Simulation summary

Al1 Au1 Ti1 (space group P63/mmc, no. 194), double counting: fixed, kelvin: 600 by r²SCAN+DMFT at 600 K with a fixed double counting => relative DMFT spectral weight of the magnetic ions at the poorer gap edge (taken as 0 for no gap or a gap set by a wide band) 0.00 %
Co1 Ni1 Si1 (space group Pnma, no. 62), double counting: fixed, kelvin: 600 by r²SCAN+DMFT at 600 K with a fixed double counting => relative DMFT spectral weight of the magnetic ions at the poorer gap edge (taken as 0 for no gap or a gap set by a wide band) 0.00 %
Co2P-type MnFeP, double counting: fixed, kelvin: 600 by r²SCAN+DMFT at 600 K with a fixed double counting => relative DMFT spectral weight of the magnetic ions at the poorer gap edge (taken as 0 for no gap or a gap set by a wide band) 0.00 %
Mn3 Si1 W2 (space group P63/mmc, no. 194), double counting: fixed, kelvin: 600 by r²SCAN+DMFT at 600 K with a fixed double counting => relative DMFT spectral weight of the magnetic ions at the poorer gap edge (taken as 0 for no gap or a gap set by a wide band) 0.00 %
Ni1 O5 Ti2 (space group Cmcm, no. 63), double counting: following, kelvin: 600 by r²SCAN+DMFT at 600 K => relative DMFT spectral weight of the magnetic ions at the poorer gap edge (taken as 0 for no gap or a gap set by a wide band) 0.00 %
α-cobalt (space group P63/mmc, no. 194), j: 1.25, double counting: fixed, kelvin: 600 by r²SCAN+DMFT at 600 K with J = 1.25 eV and a fixed double counting => relative DMFT spectral weight of the magnetic ions at the poorer gap edge (taken as 0 for no gap or a gap set by a wide band) 0.00 %
As1 Mn3 (space group Cmcm, no. 63), double counting: fixed, kelvin: 600 by r²SCAN+DMFT at 600 K with a fixed double counting => relative DMFT spectral weight of the magnetic ions at the poorer gap edge (taken as 0 for no gap or a gap set by a wide band) 0.00 %
Mg3 O6 Ru1 (space group R-3, no. 148), double counting: following, kelvin: 600 by r²SCAN+DMFT at 600 K => relative DMFT spectral weight of the magnetic ions at the poorer gap edge (taken as 0 for no gap or a gap set by a wide band) 0.00 %
TiMn2 Laves phase, j: 1.0, double counting: fixed, kelvin: 600 by r²SCAN+DMFT at 600 K with J = 1 eV and a fixed double counting => relative DMFT spectral weight of the magnetic ions at the poorer gap edge (taken as 0 for no gap or a gap set by a wide band) 0.00 %
LuFe2Si2 (space group I4/mmm), double counting: fixed, kelvin: 600 by r²SCAN+DMFT at 600 K with a fixed double counting => relative DMFT spectral weight of the magnetic ions at the poorer gap edge (taken as 0 for no gap or a gap set by a wide band) 0.00 %
Ag1 F12 Ta2 (space group P-1, no. 2), u: 7.8, double counting: following, kelvin: 600 by r²SCAN+DMFT at 600 K with U = 7.8 eV and no U on the anions => relative DMFT spectral weight of the magnetic ions at the poorer gap edge (taken as 0 for no gap or a gap set by a wide band) 37 %
Bi1 Ir1 O4 (space group P21/c, no. 14), double counting: following, kelvin: 600 by r²SCAN+DMFT at 600 K => relative DMFT spectral weight of the magnetic ions at the poorer gap edge (taken as 0 for no gap or a gap set by a wide band) 0.00 %